DFT results

a single Al adatom at a close-packed step of Nb(110) | PBEsol (remark: the same calculation in r2SCAN+rVV10 missed its lab check on metal adatoms) | step-foot adsorption energy, E_ads = E(slab+atom) − E(slab) − E(atom): -4.676 eV
single adatom of Ti at a step of type A (square microfacet) on Zr(0001) | RPBE (remark: the same calculation in r2SCAN+rVV10 missed its lab check on metal adatoms; functionals disagree on its spin; the slab's magnetism may be an artefact) | step-foot adsorption energy, E_ads = E(slab+atom) − E(slab) − E(atom): -4.297 eV
a single Mn adatom at an A step (with a square microfacet) of Hf(0001) | RPBE (remark: the same calculation in r2SCAN+rVV10 missed its lab check on metal adatoms; functionals disagree on its spin; the slab's magnetism may be an artefact) | step-foot adsorption energy, E_ads = E(slab+atom) − E(slab) − E(atom): -3.167 eV
isolated Pd adatom at a close-packed step edge of V(110) | RPBE (remark: the same calculation in r2SCAN+rVV10 missed its lab check on metal adatoms; the program warned about an electronic state) | step-foot adsorption energy, E_ads = E(slab+atom) − E(slab) − E(atom): -4.458 eV
isolated Pt adatom at a close-packed step edge of W(110) | r2SCAN+rVV10 (remark: this method missed its lab check on metal adatoms; the slab's magnetism may be an artefact) | step-foot adsorption energy, E_ads = E(slab+atom) − E(slab) − E(atom): -7.180 eV